First-principles data

CaMg4Ag2 in P42/mnm by PBEsol => formation energy -0.19 eV per atom
ZrW2MoSe5S3 in Pm by rSCAN (remark: doubtful: it includes the strain energy of another functional's geometry) => formation energy -0.85 eV per atom
cubic Nb3Sn, Pd incorporated on the Sn sublattice (Pd_Sn), 1 in 8 by r2SCAN => lattice constant a 5.287 Å, mean distance from the doped site to its 12 nearest neighbours 2.930 Å, change in volume per atom -0.961 %
YGeS in I4/mmm by r2SCAN => lattice constant a 3.768 Å, lattice constant c 17.71 Å, density 5.114 g/cm³, mean distance to the nearest neighbour 2.726 Å, shortest distance between two atoms 2.664 Å